DFT results

* Sc12C5S (space group C2/m, No. 12): r²SCAN n(Sc 3d) per atom summed over filled states 1.7, Sc 3d-band center vs. EF (occupied states) -1.95 eV, n(C 2p) per atom summed over filled states 3.5, C 2p-band center vs. EF (occupied states) -2.44 eV, n(S 3p) per atom summed over filled states 4.7, S 3p-band center vs. EF (occupied states) -5.40 eV
* C4H14B5NO11 (space group P-1, No. 2): r2SCAN+rVV10 electron effective mass along a direction 19° from [10−1] 0.77 m0, electron effective mass along a direction 24° from [1−11] 0.82 m0, effective electron mass along a direction 10° from [010] 1.3 m0
* RhTe6Br3 (space group R-3c, No. 167): r2SCAN+rVV10 rhodium electric field gradient (Vzz) -1.22 ×10²¹ V/m², Rh-site field-gradient asymmetry parameter 0.00, tellurium electric field gradient (Vzz) 53.2 ×10²¹ V/m², Te-site field-gradient asymmetry parameter 0.62, bromine electric field gradient (Vzz) -21.4 ×10²¹ V/m², Br-site field-gradient asymmetry parameter 0.23
* La10Sn3Bi3 (space group P-62m, No. 189): r²SCAN incompressibility 49 GPa
* NpPtSb (space group F-43m, No. 216): HSE06 theoretical VBM–CBM gap 0.54 eV
* K2AgTaS4 (space group Fddd, No. 70): r2SCAN+rVV10 magnitude of the S quadrupole coupling constant 8.79 MHz, maximum sulfur nuclear quadrupole resonance (NQR) frequency 4.42 MHz
* Cs6O2BrCl (space group R3, No. 146): r2SCAN+rVV10 ΔHf -1.55 eV/atom
* La4Pd12Pt (space group Im-3m, No. 229): r²SCAN volume per atom 18.9 Å³/atom
* Y2NiAu (space group Amm2): r²SCAN CIE L* 81, a* (CIELAB colour) -3, CIELAB b* (+ yellow, − blue) 5, CIELAB chroma 6
* LaBiO3 (space group R3c, No. 161): r2SCAN shifted to the HSE06 gap with spin–orbit coupling direct absorption onset at α = 1 μm⁻¹ 4.00 eV, theoretical blueshift of the absorption onset from the bandgap 0.08 eV, direct absorption onset at α = 10 μm⁻¹ 4.05 eV, direct optical absorption coefficient α at λ = 589 nm 0.00 per μm, ideal solar conversion efficiency of a 0.5 micron thick PV cell without phonon-assisted absorption 0.0 %
* YHfGe (space group I4/mmm, No. 139): r²SCAN n(Y 4d) per atom summed over filled states 2.0, Y 4d-band center vs. EF (occupied states) -1.84 eV, n(Hf 5d) per atom summed over filled states 3.0, Hf 5d-band center vs. EF (occupied states) -1.85 eV, n(Ge 4s) per atom summed over filled states 1.3, Ge 4s-band center vs. EF (occupied states) -8.72 eV
* MgHf4Zn5 (space group P4/mmm, No. 123): r²SCAN incompressibility 105 GPa
* Ba4PdAu2 (space group C2/m, No. 12): r²SCAN elastic constant C11 33.6 GPa, elastic constant C12 14.6 GPa, elastic constant C13 15.3 GPa, elastic constant C22 35.2 GPa, elastic constant C23 18.9 GPa, elastic constant C33 28.4 GPa
* Fe2Co (space group C2/m, No. 12): r²SCAN site-resolved magnetic moment (Co) 1.99 μ_B
* SnIrS3 (space group P2_1/m, No. 11), 119Sn Mössbauer spectroscopy: r2SCAN+rVV10 Sn isomer shift relative to CaSnO3 or SnO2 2.64 mm/s, Mössbauer quadrupole splitting of tin 0.38 mm/s, tin electric field gradient (Vzz) -4.43 ×10²¹ V/m², Sn-site field-gradient asymmetry parameter 0.40
* KLi4NbO5 (space group P-1, No. 2): r²SCAN average atomic basin volume of potassium from Bader analysis 18.7 Å³, average atomic basin volume of lithium from Bader analysis 2.9 Å³, average atomic basin volume of niobium from Bader analysis 9.3 Å³, average atomic basin volume of oxygen from Bader analysis 15.9 Å³